First-principles data

Compound, Symmetry, System, Functional, Remark, Result, experiment
NaLi2Ta3O6, "Cm, #8", -, GAM, -, heat of formation -1.81 eV atom⁻¹, -
CsSiH2, C2, -, PBEsol, doubtful, directionally averaged hole effective mass (harmonic mean) 3.541 m0, -
Ga2AlNAs2, "I-4m2, #119", under 2.5 GPa, SOGGA11, -, cell volume per atom 17.9 Å³ per atom, -
Ge5SiN8, "F-43m, #216", (111)-plane biaxial strain: -0.75%, PET-OMat-S (machine-learned potential), -, cell volume per atom 9.8 Å³ per atom, -
HgZn2Sn2Te5, "Imm2, #44", -, r²SCAN, doubtful, density of electronic states g(E) within roughly 0.2 eV on either side of the Fermi level 0.255 states/eV per atom, -
D019 Mn3Ge, -, uniaxial [0001] strain of -1.5%, LDA (VWN), -, total magnetic moment per atom 1.57 μB per atom, "unstrained Mn3Ge (D0_22, I4/mmm): saturation moment per atom = 0.23 μB (298 K, composition Mn3.4Ge)"
Ge2Sn3S7Se3, P3m1, on the lattice of Ti2Sn3S7Se3, rVV10, -, avg. NN distance rNN 2.595 angstrom; mean distance between the germanium site and the 6 closest atoms 2.573 angstrom, -
MgZnO2, "R3m, #160", (0001)-plane biaxial strain: -1.5%, HSE06, -, computed bandgap 3.20 eV, "Mg0.5Zn0.5O (alloy): band gap = 4.5 eV (film, metastable solid solution)"
Cr2MoFe, "R-3m, #166", -, WC, -, total magnetic moment per atom 0.00 μB per atom, -
GaAl3SbAs3, R3m, -, SevenNet-l3i5 (machine-learned potential), -, second-order elastic constant C44 25.53 GPa; νH 0.293; Vickers hardness (empirical model) 4.289 GPa; longitudinal wave speed cL in a polycrystal 4.854 km s⁻¹; aggregate shear-wave velocity VS 2.626 km s⁻¹; Debye temperature from elastic constants 298.2 K, -
Zr3PdPt2Zn3In3, "Imm2, #44", under 20 GPa, r2SCAN+SOC, -, density of electronic states g(E) within roughly 0.4 eV on either side of the Fermi level 0.317 states/eV per atom, -
ZrNbSn, "I4/mmm, #139", -, HSE06, -, wavenumber of the lowest-lying optical phonon at the Brillouin zone centre (negative if imaginary) 91.08 1/cm, -
chalcopyrite silver aluminum sulfide, "I-42d, #122", -, PBEsol, -, ε(0) 8.3, -
K2CdSiS4, "I-42m, #121", -, SCAN, -, cell volume per atom 23.9 Å³ per atom, -
Cs4HCl2Br, "P2/m, #10", -, r2SCAN+D4, -, computed minimum direct band gap 3.704 eV, -
MgAs2P2, "P21/c, #14", -, r2SCANh, -, MgP4–MgAs4 mixing energy (P21/c endmembers as reference) 32.44 meV per atom, -